Calculated properties

| crystal | space group | system | functional | result |
|---|---|---|---|---|
| orthorhombic TbAl4 | Imma, no. 74 | (001) in-plane biaxial strain of -2% | MACE-MPA-0 (machine-learned potential) | energy relative to the unstrained cell 7.185 meV/atom; mean in-plane stress, positive in tension -3.108 GPa |
| In2GeSiO7 | Cm | +1% biaxial strain in the (001) plane | SevenNet-0 (machine-learned potential) | energy relative to the unstrained cell 1.285 meV/atom; mean in-plane stress, positive in tension 1.597 GPa |
| cubic vanadium carbide | - | (001) in-plane biaxial strain of -2% | GFN1-xTB (tight binding) | energy relative to the unstrained cell 8.987 meV/atom; mean in-plane stress, positive in tension -9.782 GPa |
| PdCuAuSn | Pmm2 | -3.6% biaxial strain in the (100) plane | MACE-MPA-0 (machine-learned potential) | energy relative to the unstrained cell 19.30 meV/atom; mean in-plane stress, positive in tension -5.720 GPa |
| hexagonal Y2InGaO6 | P-6m2, no. 187 | under uniaxial strain of -1% in the [1-100] direction | PET-OMat-S+D3(BJ) (machine-learned potential) | energy relative to the unstrained cell 0.615 meV/atom; uniaxial stress, positive in tension -1.502 GPa |
| rock-salt InSb | Fm-3m | -1% uniaxial strain along [111] | PET-MAD-S 1.6 (machine-learned potential) | energy relative to the unstrained cell 0.414 meV/atom; uniaxial stress, positive in tension -0.460 GPa |
| monoclinic Ta3NbO10 | Pm, no. 6 | (001) in-plane biaxial strain of +1.2% | PET-MAD-S 1.6 (machine-learned potential) | energy relative to the unstrained cell 0.563 meV/atom; mean in-plane stress, positive in tension 0.417 GPa |
| polar orthorhombic zirconia | - | under uniaxial strain of -3% in the [010] direction | rigid-ion Morse (force field) | energy relative to the unstrained cell 13.08 meV/atom; uniaxial stress, positive in tension -11.97 GPa |